Calculated properties

Compound; Symmetry; Method; Volumetric mass density [g cm⁻³]; Average nearest-neighbor distance [angstrom]; Unit cell dimension a [angstrom]; b [angstrom]; Cell length c [angstrom]; Lattice angle β of the conventional cell [°]
ordered Cd0.25Mg0.75Se0.5Te0.5; Pm; DFT-PBEsol; 4.136; 2.631; 7.601; 4.400; 7.616; 109.4